Calculated properties

Crystal; Symmetry; Method; Remark; Result
O5Sr2Zn3; #71; HSE06; -; formation energy -1.9 eV per atom
TiCu3; P4/mmm; SG4; -; volume 13 Å³ per atom
P2Ru2Sc; #139; PBEsol; -; "resistivity times mean free path, ρλ (in the basal plane) 17.62 10⁻¹⁶ Ω m²; resistivity times mean free path, ρλ (along c) 11.31 10⁻¹⁶ Ω m²; Poisson's ratio (Hill average) 0.290; longitudinal speed of sound in a polycrystal 6.867 km/s; transverse speed of sound in a polycrystal 3.732 km/s; elastic Debye temperature 508.7 K"
Sr2MnSeO6; I4/m; PBEsol; not the ground state; bulk modulus 167 GPa